Simulation summary

hybrid DFT (HSE06) run on Mn2SnS4 (space group Cmmm, no. 65) finished: ΔH_f = -0.86 eV/atom
DFT-PBEsol run on ordered GaSb0.75P0.25 (space group P-43m, no. 215) finished: ΔH_f = -0.14 eV/atom
DFT-PBEsol run on SrHfO3 (space group C2/m) (remark: doubtful: two programs disagree under PBEsol) finished: ΔH_f = -3.31 eV/atom; vs lab value: SrHfO3 (monoclinic): formation enthalpy -1827 kJ/mol
hybrid DFT (HSE06) run on CsLiCu2Br4 (space group I222, no. 23) finished: ΔH_f = -1.21 eV/atom
r²SCAN+SOC run on Ti5V3 (space group P4/mmm, no. 123) finished: ΔH_f = 0.13 eV/atom
OFR2 run on KPtF6 (space group R-3, no. 148) (remark: doubtful: it includes the strain energy of another functional's geometry) finished: ΔH_f = -1.73 eV/atom
hybrid DFT (HSE06) run on K2AlF5 (space group P4/mmm, no. 123) finished: ΔH_f = -3.38 eV/atom
r²SCAN+D3(BJ) run on TiClBr3 (space group Cc) finished: ΔH_f = -1.63 eV/atom
DFT-PBEsol run on Hf2TiSi6 (space group C222, no. 21) finished: ΔH_f = -0.60 eV/atom
MS2 run on YRu2Ga2B (space group P4/mmm) finished: ΔH_f = -0.61 eV/atom
rev-vdW-DF2 run on ordered Sn0.4Ge0.6 (space group R3m, no. 160) finished: ΔH_f = 0.04 eV/atom
hybrid DFT (HSE06) run on HgBe2ZnS2Se2 (space group Cmm2, no. 35) finished: ΔH_f = -0.75 eV/atom
MACE-MPA-0 (machine-learned potential) run on BeCuAgSnTe4 (space group I-4, no. 82) finished: ΔH_f = -0.23 eV/atom
SCAN+rVV10 run on PtAl4Si (space group P4/mmm) finished: ΔH_f = -0.59 eV/atom
DFT-PBEsol run on Ca2Mg2Au4AlGa (space group C222, no. 21) finished: ΔH_f = -0.61 eV/atom
AM05 run on GeSi10C (space group P3m1, no. 156) finished: ΔH_f = 0.18 eV/atom
BLYP run on Ca2AgSn (space group P4/mmm, no. 123) (remark: doubtful: it includes the strain energy of another functional's geometry) finished: ΔH_f = -0.54 eV/atom
DFT-PBEsol run on SrGa4O7 (space group C2/c, no. 15) finished: ΔH_f = -2.14 eV/atom
DFT (r2SCAN) run on ZrCuGe2 (space group P4/nmm, no. 129) finished: ΔH_f = -0.51 eV/atom
r²SCAN-L run on MgCdZnO3 (space group P3m1) finished: ΔH_f = -1.81 eV/atom
hybrid DFT (HSE06) run on LiPd2Sn (space group Fm-3m, no. 225) finished: ΔH_f = -0.80 eV/atom
PET-MAD-S 1.6 (machine-learned potential) run on RbNaMg2P2 (space group P4mm, no. 99) finished: ΔH_f = -0.75 eV/atom
DFT (r2SCAN) run on MgCdZn2SeS3 (space group Cm) finished: ΔH_f = -1.07 eV/atom
hybrid DFT (HSE06) run on VFe2ScN (space group P4/mmm) (remark: doubtful) finished: ΔH_f = -0.29 eV/atom
hybrid DFT (HSE06) run on MgAgInSe3 (space group Cm) finished: ΔH_f = -0.82 eV/atom
DFT-PBEsol run on In4GaN2Sb3 (space group R3m, no. 160) finished: ΔH_f = 0.25 eV/atom
SevenNet-l3i5 (machine-learned potential) run on RbSrCO3F (space group P-6m2, no. 187) finished: ΔH_f = -2.46 eV/atom
DFT (r2SCAN) run on CaPb2Te3 (space group Immm, no. 71) finished: ΔH_f = -0.97 eV/atom
RPA@r²SCAN run on FeB2 (space group Pmmn, no. 59) (remark: doubtful: it includes the strain energy of another functional's geometry) finished: ΔH_f = -0.15 eV/atom
hybrid DFT (HSE06) run on TiTa3 (space group P4/nmm, no. 129) finished: ΔH_f = 0.07 eV/atom
SevenNet-0+D3(BJ) (machine-learned potential) run on Bi3SbO4F4 (space group Cm, no. 8) finished: ΔH_f = -1.91 eV/atom
rMS-RPBEl run on Cs2AuGaH6 (space group Cm) (remark: doubtful: it includes the strain energy of another functional's geometry) finished: ΔH_f = -0.14 eV/atom